Computed values

Q: What does DFT-r2SCAN give for hexagonal YIrB (P-6m2)?
A: The mean Bader effective charge QB of Y is 1.76 e, the mean Bader effective charge QB of Ir is -1.63 e and the mean Bader effective charge QB of B is -0.13 e.